crystal  symmetry  case  functional  volume [Å³ per atom]
InGa3As2Sb2  R3m  -1.5% biaxial strain in the (11-20) plane  PBEsol  26.5
Mg₃ZnSTe₃  R3m  -  HSE06  29.6
MgZnSSe  R3m  at 1.5 GPa  LDA  21.8
Au₂HgGeTeSSe₂  P1  -  SG4  24.8